Simulation summary

Interstitial C at the perfect 60° dislocation in Si (Fd3̄m) (Burgers vector 1/2⟨110⟩, line along ⟨110⟩, glide plane (111), core structure: glide set, with a 5/7 ring and its core atoms paired along the line, one defect per 15.4 Å of line) was studied in DFT (r2SCAN) (remark: this method missed its lab check), where its segregation energy to the dislocation with EF at VBM + 0.21 eV, sign chosen so that positive means attraction equals 1.95 eV and its segregation energy to the dislocation with EF at VBM + 0.34 eV, sign chosen so that positive means attraction equals 1.95 eV.
Within DFT (r2SCAN), interstitial Si at the Si core of the basal 30° Shockley partial in SiC (P63mc) (4H polytype, Burgers vector 1/3⟨1-100⟩, line along ⟨11-20⟩, glide plane (0001), core structure: glide set, with its core atoms paired along the line, one defect per 12.3 Å of line) (remark: this method missed its lab check in Si) is found to have a segregation energy to the dislocation with EF at VBM + 0.44 eV, sign chosen so that positive means attraction of 1.77 eV and a segregation energy to the dislocation with EF at VBM + 2.44 eV, sign chosen so that positive means attraction of 3.17 eV.